formula; space group; system; method; remark; result
gas-phase silyl group transfer between RhCl(CO)2 and Si2H6 producing Rh(SiH3)(CO)2 and SiH3Cl; -; -; transition-state theory with Eckart tunneling on ωB97M-V//ωB97X-D3(BJ); "not checked against measurements; in ωB97M-V at 300 °C it's limited by collisions, so only an upper bound; overstated, as the saddle lies below the reactants"; "decadic logarithm of the fraction of reactive collisions in the infinite-pressure limit at 100 °C 0.0; decadic logarithm of the fraction of reactive collisions in the infinite-pressure limit at 200 °C 0.0; decadic logarithm of the fraction of reactive collisions in the infinite-pressure limit at 300 °C 0.0; decadic logarithm of the fraction of reactive collisions in the infinite-pressure limit at 400 °C 0.0"
reaction Ti(N(CH3)2)2(NH)Cl2* → Ti(N(CH3)2)2Cl2* + NH* on N/Ti-terminated TiN(100); -; -; harmonic transition-state theory on optB88-vdW//rev-vdW-DF2; the same calculation in rev-vdW-DF2 missed its lab check on barriers; "log10 of the forward rate constant in s⁻¹ at 200 °C -9.7; log10 of the forward rate constant in s⁻¹ at 300 °C -5.7; log10 of the forward rate constant in s⁻¹ at 400 °C -2.9; log10 kb (s⁻¹ per site, unit coverages) at 300 °C 2.4"
a-InGaZnO (In:Ga:Zn = 2:1:1); -; "In atom (bonded to 5 O; to 6 O without the defect; 2.31 Å from the defect) at an O vacancy (charge 0; the missing O was bonded to 3 In; nearest metals In at 1.7 Å, In at 1.9 Å, In at 2.3 Å, In at 3.1 Å and Ga at 3.3 Å)"; LAK on r2SCAN geometries; "such values missed their lab check, which had only other elements; a learned potential made the glass"; ¹¹⁵In C_Q 177 MHz
(101) face of alpha-cristobalite SiO2 carrying 4.9 hydroxyls per square nanometre as single silanols; -; "N atom (in C7H11HfN; bonded to 2 C and Hf; accepting an H bond from O) of the adsorbed product of the step O-Hf(C5H5)(NMe2)2* + H → O-Hf(C5H5)(NMe2)* + HNMe2 (earlier: HfCp(NMe2)3 binds at O-H and loses NMe2 as HNMe2), θ = 0.61 nm⁻²"; PBEsol ΔSCF on r2SCAN+rVV10 geometries; "not checked against measurements; the product may have lower forms"; binding-energy shift of the N 1s photoelectron line from that of N with 2 C and one Hf as bonded neighbours in the gaseous HfCp(NMe2)3 precursor -0.01 eV
H-elimination step cyclo[CCHCH2CHCHCHCHCH]* → cyclo[CCCH2CHCHCHCHCH]* + H* on an Cu(111) slab; -; -; rev-vdW-DF2; -; "d(C–H) at the transition state for the bond being cleaved 1.69 Å; imaginary frequency of the transition state (magnitude, rigid slab) 1079 cm^-1; Bader charge on the adsorbate in the transition state (net) -0.75 e; zero-point energy contribution to the forward activation barrier -0.18 eV"
gas-phase formation of GeHCl3 and SiHCl3 from GeCl4 and SiH2Cl2 via ligand exchange; -; -; ωB97M-V//ωB97X-D3(BJ); not checked against measurements; "enthalpy of reaction at 298 K -35.9 kJ/mol; reaction Gibbs energy ΔrG at 100 °C and 1 bar -39.2 kJ/mol; reaction Gibbs energy ΔrG at 200 °C and 1 bar -40.2 kJ/mol; reaction Gibbs energy ΔrG at 300 °C and 1 bar -41.2 kJ/mol; reaction Gibbs energy ΔrG at 400 °C and 1 bar -42.3 kJ/mol"
SiH2Cl adsorbed on the silicon-terminated (112) face of tetragonal MoSi2 already covered with 12.1 oxygen atoms per square nanometer; -; slab cell with a surface area of 1.24 nm²; rev-vdW-DF2; "the surface itself rearranges; the layer has a lower arrangement that the search missed; may include a further rebuilding of the surface"; "Bader net charge Q_ads -0.08 e; work function change upon adsorption, ΔΦ -0.27 eV; maximum harmonic vibrational wavenumber of the adsorbate 2176 cm^-1"
a-InGaZnO4; -; "O atom (neighbours Ga at 1.87 Å (which has 5 O), Zn at 1.91 Å (4 O), In at 2.10 Å (5 O); 2.56 Å from the defect) at interstitial H (charge -1; as H on metal; nearest metals Zn at 1.6 Å, In at 2.0 Å, Zn at 2.5 Å, Zn at 2.5 Å and Ga at 3.0 Å)"; HSE06 ΔSCF on r2SCAN geometries; "not checked against measurements; a learned potential made the glass; usually not the lowest form at this charge; without the cell's charged background, about 0.2 eV higher per unit of positive charge"; oxygen 1s core-level binding energy minus its mean value in the film without defects -0.46 eV
amorphous InGaO_x (In/Ga = 3/1); -; "O atom (neighbours Ga at 1.91 Å (which has 5 O), In at 2.09 Å (5 O), In at 2.35 Å (6 O), In at 2.40 Å (6 O); 2.88 Å from the defect) at an O vacancy (charge +2; the missing O was bonded to 2 In and 1 Ga; nearest metals In at 2.1 Å, Ga at 2.4 Å, In at 2.8 Å, In at 3.1 Å and In at 3.5 Å)"; LAK with a full core hole on r2SCAN geometries; "such values missed their lab check; a learned potential made the glass; includes a lasting rearrangement of the glass"; "E_onset(with defect) − E_onset(without defect) for the same atom's O K-edge absorption 0.05 eV; defect-induced shift of the same atom's O K-edge absorption centroid -0.44 eV"
Al substituting for one Rh atom 4.5 Å beneath the stepped Rh(211) surface; -; -; rev-vdW-DF2; this method missed its lab check on pure metals; Al_Rh defect formation energy with chemical potentials from solid Al and solid Rh -1.64 eV
O⁻ + MoHCl⁺ (rearranged) ion-pair channel of gas-phase Mo(O)HCl under electron impact; -; -; ωB97M-V//ωB97X-D3(BJ); "not checked against measurements; unsure, as CCSD(T) disagrees"; 0 K thermochemical threshold energy 13.10 eV
GeO2/Ge(001) (model 2); -; "O atom (bonded to 2 Ge at 1.74 Å with an angle of 118°; 4.6 Å into the amorphous GeO2 from the interface) in a stack"; HSE06 ΔSCF; "atoms' shifts narrowly missed their lab check; one small model of the interface"; O 1s core-level shift with respect to the mean binding energy in the a-GeO2 interior -0.01 eV
product complex for the gas-phase ligand-exchange reaction AlH(CH3)2 + Zn(C2H5)2 → Al(C2H5)(CH3)2 + ZnH(C2H5); -; S = 0; ωB97M-V//ωB97X-D3(BJ); not checked against measurements; ΔH_298 with respect to the isolated reactants -87.3 kJ/mol
cubic Ru; #225; Ru-site As at the (111) ISF, ΔE = E(site) − E(bulk site); r2SCAN (VASP); "not checked against measurements; the reference site may not be converged"; "site energy ΔE in a hexagonal (ABA) stacking environment, 1.1 Å from the central plane of the planar defect 0.525 eV; E_site at d = 3.2 Å from the fault center (cubic layer) 0.191 eV; E_site at d = 5.4 Å from the fault center (cubic layer) -0.031 eV; E_site at d = 9.8 Å from the fault center (cubic layer) -0.044 eV"
LaSi2; I41/amd; interstitial La, in an open site, not as a dumbbell, lowest such form found; r²SCAN; -; "defect relaxation volume (96-site supercell) 39.4 Å^3; Bader charge of the La interstitial 0.82 e"
Si0.5Ge0.5(001)/SiO2 heterostructure with the Si0.5Ge0.5 epitaxially strained to Si; -; "O vacancy with added N (charge -1; 0.1 Å into the Si0.5Ge0.5 from the interface; nearest its centre are N at 0.0 Å, Si at 1.6 Å and Si at 1.6 Å) in a stack"; PBEsol on HSE06 geometries; "atoms' shifts narrowly missed their lab check; one small model of the interface; the alloy is an ordered stand-in; includes a wider rearrangement of the stack; atoms move off their sites"; "defect-induced ΔEB(Si 2p) (initial state, one atom 1.6 Å from the defect center, lower of 2 distinct values there) -1.27 eV; defect-induced initial-state Si 2p binding-energy shift for one atom 1.6 Å from the defect center (higher-valued of 2 site types at that distance) -0.73 eV; defect-induced ΔEB(O 1s) (initial state, one atom 2.7 Å from the defect center, lower of 2 distinct values there) -0.67 eV; defect-induced initial-state O 1s binding-energy shift for one atom 2.7 Å from the defect center (higher-valued of 2 site types at that distance) -0.56 eV; defect-induced O 1s BE shift in the initial-state approximation (one atom, 2.8 Å from the defect center) -0.45 eV; defect-induced Si 2p BE shift in the initial-state approximation (one atom, 3.2 Å from the defect center) -0.91 eV"
bare Mo(110); -; "surface Mo atom (bonded to 10 Mo, and to N of the adsorbate; 0.1 Å above the adsorbate-free surface's top heavy atom; one of 3 alike) beside intact adsorbed benzotriazole, coverage 0.89 per nm²"; r2SCAN+rVV10; -; "min. Mo-Mo bond distance 2.62 Å; longest Mo-Mo bond distance 3.19 Å; r(Mo_surf–N_ads) 2.22 Å"
RhCl(CO)* ⟶ Rh(CO)* + Cl* at the Si-terminated (011) facet of RhSi (MnP structure type, lattice constants b < a < c); -; -; rev-vdW-DF2; this method missed its lab check; intrinsic activation energy of the surface step, from the adsorbed reactant 0.35 eV
loss of one H atom from adsorbed CH3O to the Co/Si-terminated CoSi2(110) surface, leaving HCHO* and H*; -; -; rev-vdW-DF2; "this method missed its lab check; the barrier may be too low, as DFT didn't follow the whole path"; intrinsic activation energy of the surface step, from the adsorbed reactant 1.30 eV
free pair of neutral carbon and osmium atoms; -; lowest-energy state found, with respect to the isolated atoms; scalar-relativistic LDA; "not checked against measurements; lacks spin-orbit coupling, which matters here"; "interaction energy at a separation of 0.8 Å 119.7 eV; interaction energy at a separation of 0.9 Å 65.20 eV; interaction energy at a separation of 1 Å 33.83 eV; interaction energy at a separation of 1.1 Å 15.52 eV; interaction energy at a separation of 1.2 Å 4.436 eV; interaction energy at a separation of 1.3 Å -2.152 eV"
gas-phase dissociation MgCl(NHMe) → MgCl + NHMe; -; -; r2SCAN-D4//ωB97X-D3(BJ); not checked against measurements; D_0 2.85 eV
single Y atom on free-standing monolayer 1H-MoS2 doped with O at both S sites of one column; -; -; rev-vdW-DF2 on r2SCAN+rVV10 geometries; the same calculation in r2SCAN+rVV10 missed its lab check; "binding strength at the deepest site, measured from the isolated atom (positive if bound) 3.65 eV; relative energy of the permeation transition state (reference: isolated atom) 0.51 eV; most favorable site energy, adatom on the perfect sheet as reference -1.12 eV; energy at the through-sheet saddle point with respect to an adatom on the defect-free sheet 3.05 eV"
GaAs; F-43m; interstitial H at the Ga core of the 90° Shockley partial, Burgers vector 1/6⟨112⟩, line along ⟨110⟩, glide plane (111), core structure: glide set, with the double-period reconstruction, one defect per 16.0 Å of line; HSE06 on r2SCAN geometries; "the same calculation in r2SCAN missed its lab check in Si; includes the potential of a charged line, which depends on the cell"; "defect–dislocation binding energy at EF = EV + 0.45 eV, positive for attraction 1.56 eV; defect–dislocation binding energy at EF = EV + 1.19 eV, positive for attraction 1.01 eV"
free pair of neutral neon and platinum atoms; -; lowest-energy state found, with respect to the isolated atoms; scalar-relativistic PBE0; "not checked against measurements; lacks spin-orbit coupling, which matters here"; "interaction energy at a separation of 2.6 Å 0.117 eV; interaction energy at a separation of 2.8 Å 0.053 eV"